DFT results

- free-standing ML InSe containing one (CO)_Se center: DFT-HSE06 (remark: the same atoms are lower as another defect; such values missed their lab check) (+1/0) level relative to the valence band maximum 0.83 eV, (+1/0) level's depth below the conduction band minimum 1.44 eV, (+1/0) charge transition level relative to the vacuum level -5.60 eV, (0/-1) level relative to the valence band maximum 2.29 eV, (0/-1) level's depth below the conduction band minimum -0.02 eV, (0/-1) charge transition level relative to the vacuum level -4.14 eV
- isolated system of one neutral carbon atom and one neutral argon atom, vs. E$_{cm}$, classical scattering on the repulsive part of V(r), lowest state found: scalar-relativistic MP2 (remark: not checked against measurements) MTCS at 100 eV 2.07 Å², MTCS at 300 eV 1.11 Å², MTCS at 1000 eV 0.440 Å², MTCS at 3000 eV 0.168 Å²
- CH2 adsorbed on Ir(111) precovered with 7.8 CH per nm², 1.03 nm² cell: r2SCAN+rVV10//rev-vdW-DF2 (remark: the same calculation in rev-vdW-DF2 missed its lab check on clean surfaces; an adsorbed state may be short-lived) ΔE$_{ads}$ relative to the clean surface (positive = weaker adsorption) 0.32 eV
- the reaction ScCp2* + AlH(CH3)2Cl* → ScHCp2* + Al(CH3)2Cl* on Al/Sc-terminated Al3Sc(111): harmonic transition-state theory on RPBE//rev-vdW-DF2 (remark: the saddle is only one stage's, and another may be higher; DFT didn't follow the whole path) log10 of the site-normalized forward rate constant in s⁻¹ at unit coverages, 200 °C 2.3, log10 of the site-normalized forward rate constant in s⁻¹ at unit coverages, 300 °C 4.0, log10 of the site-normalized forward rate constant in s⁻¹ at unit coverages, 400 °C 5.1, log10 of the reverse rate constant in s⁻¹ at 300 °C, per site at unit coverages 2.8
- free-standing (111) slab of polar orthorhombic (Pca21) ZrO$_{2}$ with 5 cation layers, c-axis polarization, 46 Å² cell, 1 H$_{2}$O added to each surface, 1 H⁺ relocated from the positively poled to the negatively poled surface: LDA on r2SCAN+rVV10 geometries (remark: not checked against measurements) surface formation energy (mean of both faces, relative to the crystal and free H2O at 0 K) 0.80 J/m², E$_{form}$ from bulk monoclinic P21/c and free molecular H$_{2}$O at 0 K 269.4 meV per cation, E(parent bulk) − E(monoclinic P21/c bulk) 40.1 meV per cation, energy change per cell on H$_{2}$O uptake, relative to the bare film (negative if favourable) -4.175 eV
- transition state of the gas-phase ligand exchange Co(tmeda)Cl2 + Si2H6 → CoH(tmeda)Cl + SiH3SiH2Cl, quartet path; tmeda: tetramethylethylenediamine: ωB97X-D3(BJ) imaginary frequency magnitude 143 cm-1, Co–Si bond length (additional bond between the reactants) 2.96 angstrom, Mayer bond order for the additional inter-reactant Co-Si bond 0.17, Σq_Hirshfeld (atoms of reactant 1) 0.19 e, spin density summed over the first reactant's atoms 2.91
- bare Ru(0001) slab, inhibitor layer of benzaldehyde (bound by benzaldehyde → C7H5O* + ½ H2), 1.57 nm² surface unit cell: rev-vdW-DF2//r2SCAN+rVV10 (remark: r2SCAN+rVV10 missed its lab check on layers' densities and losses) differential adsorption reaction energy per molecule, 0 → 0.6 molecules/nm² (negative = exothermic) -2.87 eV, differential adsorption reaction energy per molecule, 0.6 → 1.3 molecules/nm² (negative = exothermic) -2.84 eV, differential adsorption reaction energy per molecule, 1.3 → 1.9 molecules/nm² (negative = exothermic) -2.81 eV, differential adsorption reaction energy per molecule, 1.9 → 2.5 molecules/nm² (negative = exothermic) -1.20 eV, differential adsorption reaction energy per molecule, 2.5 → 3.2 molecules/nm² (negative = exothermic) 0.05 eV
- α-cristobalite SiO$_{2}$(101) with 4.9 single Si-OH groups per nm², reaction O-Sn(NMe2)3* + OH → O-Sn(NMe2)2(OH)* + NMe2 (ligand's substitution by a radical; following O-H* + Sn(NMe2)4 → O-Sn(NMe2)3* + HNMe2; the grafted Sn is bonded to one O of the surface), surface cell area 1.63 nm²: transition-state theory on r2SCAN+rVV10 (remark: not checked against measurements; an electron probably moves on adsorption; the products lie above the transition state; the saddle may be that of another motion; the surface has already gained unpaired spins) lg(k/s⁻¹), adsorbed state → TS, at 100 °C 8.2, lg(k/s⁻¹), adsorbed state → TS, at 200 °C 9.1, lg(k/s⁻¹), adsorbed state → TS, at 300 °C 9.7, lg(k/s⁻¹), adsorbed state → TS, at 400 °C 10.2
- a-InGaZnO$_{4}$, O atom (of a hydroxyl; neighbours Zn at 1.91 Å (which has 4 O), Ga at 2.13 Å (5 O), In at 2.31 Å (6 O); H at 0.979 Å; 0.98 Å from the defect) at interstitial H (charge +1; as a hydroxyl; nearest metals Zn at 2.2 Å, In at 2.5 Å, In at 2.6 Å, Ga at 2.6 Å and In at 2.7 Å): HSE06 on r2SCAN geometries (remark: such values missed their lab check; a learned potential made the glass) NQCC C_Q for ¹⁷O -5.75 MHz, asymmetry η$_{Q}$ of the quadrupole coupling tensor 0.70
- Y:AlN (layered hexagonal, held planar, 8.33 cat.% Y, full dopant columns along [0001]), σ = 0, Al$_{44}$Y$_{4}$N$_{48}$ supercell: DFT-PBEsol (remark: not checked against measurements) cell parameter a 3.340 angstrom, c-axis length 4.312 angstrom
- (2×1)-reconstructed Si(100) surface with each dimer atom capped by one Cl, Al atom (in C2H6Al; bonded to 2 C, and to Cl of the surface) of reacted AlMe3 (split into C2H6AlCl (with Cl from the slab, with no bond to the surface) and CH3 (on Si)), coverage 0.85 × 10¹⁴ cm⁻²: PBEsol ΔSCF on r2SCAN+rVV10 geometries (remark: its lab check passed, but had no case like this; its calibration, in a metal, may not carry over; other products may be lower) aluminum 2p3/2 ionisation energy referred to the adsorbate-free surface's vacuum level after calibration against a single measured line 79.18 eV
- gaseous dimethoxydimethylsilane (SiMe2(OMe)2), C atom (bonded to 3 H and Si; one of 2 alike), molecule in vacuo: RPBE ΔSCF on r2SCAN+rVV10 geometries vacuum-referenced C 1s core-level binding energy calibrated against one experimental peak 289.89 eV, shift in C 1s core ionisation energy relative to carbon attached to 4 H in CH$_{4}$ gas -0.95 eV
- the gas-phase reaction Si(CH3)3(N(CH3)2) + cyclo[NHSiH2NHSiH2] → Si(CH3)3(cyclo[NSiH2NHSiH2]) + HN(CH3)2, second reactant: a molecular model of a silazane ring of two Si; surface modeled: silicon nitride: transition-state theory with Eckart tunneling on PW6B95-D3(BJ)//ωB97X-D3(BJ) (remark: not checked against measurements; a structure keeps a stray imaginary mode) base-10 logarithm of the limiting high-pressure rate constant k$_{∞}$ in cm³ molecule⁻¹ s⁻¹ at 100 °C -31.5, base-10 logarithm of the limiting high-pressure rate constant k$_{∞}$ in cm³ molecule⁻¹ s⁻¹ at 200 °C -28.2, base-10 logarithm of the limiting high-pressure rate constant k$_{∞}$ in cm³ molecule⁻¹ s⁻¹ at 300 °C -26.1, base-10 logarithm of the limiting high-pressure rate constant k$_{∞}$ in cm³ molecule⁻¹ s⁻¹ at 400 °C -24.6
- the gas-phase dissociation SnMe3(dmp)⁺ (rearranged) → SnMe3 + dmp⁺ (rearranged), dmp: 3-dimethylaminopropyl: ωB97M-V//ωB97X-D3(BJ) (remark: not checked against measurements) fragmentation energy at 0 K 0.77 eV
- gaseous PhCHO⁻, doublet, anion of: benzaldehyde: ωB97X-D3(BJ) C–O bond length 1.264 angstrom, r$_{min}$(C–H bond) 1.094 angstrom, length of the longest C–H bond 1.122 angstrom, shortest carbon–carbon bond length 1.383 angstrom, greatest internuclear distance between two C atoms bonded to each other 1.440 angstrom
- isolated system of one neutral potassium atom and one neutral bismuth atom, most stable electronic state found, plus sign indicates excess positive charge on the Bi side: scalar-relativistic r2SCAN permanent dipole moment (PDM) at R = 1.3 Å -6.31 D, permanent dipole moment (PDM) at R = 1.4 Å -6.46 D, permanent dipole moment (PDM) at R = 1.5 Å -6.48 D, permanent dipole moment (PDM) at R = 1.6 Å -6.44 D, permanent dipole moment (PDM) at R = 1.8 Å -6.41 D, permanent dipole moment (PDM) at R = 2 Å -6.52 D
- dissociative electron attachment to gas-phase COCl$_{2}$ giving ClCO⁻ (a weakly bound complex of fragments) + Cl: PBE0-D3(BJ)//ωB97X-D3(BJ) (remark: not checked against measurements) minimum energy thermochemically required for the reaction at 0 K 0.28 eV
- isolated system of one neutral yttrium atom and one neutral lutetium atom, lowest state found, referenced to the free atoms: scalar-relativistic Hartree-Fock (remark: not checked against measurements) interaction energy at a separation of 0.8 Å 569.4 eV, interaction energy at a separation of 0.9 Å 353.3 eV, interaction energy at a separation of 1 Å 224.7 eV, interaction energy at a separation of 1.1 Å 145.7 eV, interaction energy at a separation of 1.2 Å 96.20 eV, interaction energy at a separation of 1.3 Å 64.63 eV
- aluminium arsenide in F-43m, In_Al at the (110) APB, laterally displaced from the ideal structure, net charge 0 e (e > 0): PBEsol on r2SCAN geometries (remark: not checked against measurements; the reference site may not be converged) segregation energy at the site closest to the fault plane (negative = bound) -0.266 eV
- amorphous indium gallium zinc oxide with an atomic ratio of In:Ga:Zn = 1:3:2, O atom (bonded to 1 In, 1 Ga and 1 Zn; 2.78 Å from the defect) at an O vacancy holding one H (charge +1; as H on metal; the missing O was bonded to 2 Ga and 1 Zn; nearest metals Ga at 1.7 Å, Zn at 1.9 Å, Ga at 2.1 Å, Ga at 2.9 Å and In at 3.5 Å): LAK on r2SCAN geometries (remark: such values missed their lab check; a learned potential made the glass) NQCC C_Q for ¹⁷O 4.34 MHz
- TiO$_{2}$ in the rutile structure, (101) film at +1% biaxial strain, space group P21/c, the ideal rutile cell's axes: DFT (LDA) (remark: the same calculation in r2SCAN+rVV10 missed its lab check; r2SCAN+rVV10 missed a lab check of how strain shifts anatase's soft mode; undoped rutile TiO2 comes out much too soft) soft-mode frequency ω$_{s}$ in the a direction 81 cm-1, soft-mode wavenumber along b 82 cm-1, frequency of the soft mode polarized along c 81 cm-1, relative contribution of the soft mode to the lattice dielectric constant along a 0.51, fraction of the b-axis ionic permittivity due to the soft mode 0.25, soft-mode fraction of the ionic dielectric constant along c 0.82
- wurtzite GaN in P63mc, interstitial Rh, in its lowest form at each charge: DFT-r2SCAN (remark: not checked against measurements) lowest principal value of the elastic dipole tensor for q = +1, E$_{F}$ = E$_{VBM}$ (positive = expansive) 15.7 eV, intermediate principal value of the elastic dipole tensor (positive = expansive) for charge state +1, Fermi level at the VBM 24.0 eV, largest principal value of the elastic dipole tensor in charge state +1 with the Fermi level at the VBM (positive for lattice expansion) 24.0 eV
- Ni5Al3 in Cmmm, stoichiometric crystal, with the a axis shorter than b: PBEsol + transition-state theory with r2SCAN vibrations (remark: the same calculation in r2SCAN missed its lab check on diffusion in compounds; a lower path may exist) activation energy for net-transport (non-tracer) diffusion of whole formula units along the b axis at 300 °C 3.66 eV, log10 of the mass-transport (not tracer) diffusion coefficient of whole formula units in cm²/s at 100 °C along the b axis -48.7, log10 of the mass-transport (not tracer) diffusion coefficient of whole formula units in cm²/s at 300 °C along the b axis -31.5, log10 of the mass-transport (not tracer) diffusion coefficient of whole formula units in cm²/s at 400 °C along the b axis -26.7
- the Σ27 (115)[1-10] symmetric tilt grain boundary in CsCl-type RuAl: PBEsol + Landauer transport (remark: the same calculation in r2SCAN missed its lab check on pure metals' clean boundaries; its magnetic state is unsure) spin-up resistance-area product 1.40 fΩ m², spin-resolved specific resistance (spin down) 1.40 fΩ m²
- the gas-phase protolysis Si(CH3)3(N(CH3)2) + HCl → SiCl(CH3)3 + HN(CH3)2: ωB97X-D3(BJ) bond length r(Si–N) (reactant 1, reacting bond) 1.74 angstrom, Mayer bond order in reactant 1 of the Si–N bond involved in the reaction 1.07, Hirshfeld charge of Si in the first reactant 0.41 e, R_H–Cl (reacting bond in reactant 2) 1.28 angstrom, Mayer bond order in reactant 2 of the H–Cl bond involved in the reaction 0.99
- HO2 adsorbed on hydroxylated α-Al2O3(0001), with 15.3 bridging OH per nm², coverage 0.73 per nm², intact: RPBE-D3//r2SCAN+rVV10 (remark: not checked against measurements) adsorbate binding energy E$_{b}$ (more negative = stronger binding) -0.92 eV
- the reaction NH3* + O* → NH2* + OH* on Al-terminated γ-TiAl(110): harmonic transition-state theory on rev-vdW-DF2 (remark: this method missed its lab check on barriers; the surface itself rearranges) log10 of the reverse rate constant in s⁻¹ at 300 °C, per site at unit coverages 8.3
- F-for-O substitution in amorphous Ga-Zn oxide with 5 Ga to every 1 Zn, charge -1, as a fluoride ion, with two electrons trapped near it, with F bonded to Ga at 1.93 Å, Zn at 2.03 Å: DFT-r2SCAN (remark: a learned potential made the glass; the ion has left its site, so it's more like an interstitial near a neutral vacancy) harmonic wavenumber of the highest localised defect vibration (host immobilised) 456 cm-1, Bader charge q$_{Bader}$ of that F -0.80 e
- an isolated pair of neutral Ru and Te atoms, lowest electronic state found, spin-unrestricted: scalar-relativistic LDA (remark: unlike r2SCAN's) twice the total spin projection (2S_z) at 1.8 Å 0.00, twice the total spin projection (2S_z) at 2 Å 2
- the gas-phase dissociative electron attachment e⁻ + Cu(acac)(NCMe) → Cu(NCMe) + acac⁻, NCMe: acetonitrile, acac: acetylacetonato: B2GP-PLYP-D3(BJ)//ωB97X-D3(BJ) (remark: not checked against measurements) minimum energy thermochemically required for the reaction at 0 K 1.56 eV
- amorphous Ga2O3, O atom (bonded to 3 Ga; 2.60 Å from the defect) at an O vacancy (charge +2; the missing O was bonded to 3 Ga; nearest metals Ga at 1.8 Å, Ga at 2.2 Å, Ga at 2.4 Å, Ga at 2.4 Å and Ga at 3.2 Å): DFT-r2SCAN (remark: such values missed their lab check; a learned potential made the glass; includes a lasting rearrangement of the glass) NQCC C_Q for ¹⁷O 5.89 MHz, asymmetry η$_{Q}$ of the quadrupole coupling tensor 0.52
- MgNi$_{2}$Sn in Fm-3m, monocrystalline with (110) top facet, current flow in the plane of that facet and normal to [1-10], zero surface specularity: r2SCAN + a Boltzmann size-effect model (remark: not checked against measurements; its bulk resistivity comes from a calculation that missed its lab check) resistivity at 295 K for a film thickness of 5 nm 16.6 μΩ cm, resistivity at 295 K for a film thickness of 10 nm 13.1 μΩ cm, resistivity at 295 K for a film thickness of 20 nm 11.0 μΩ cm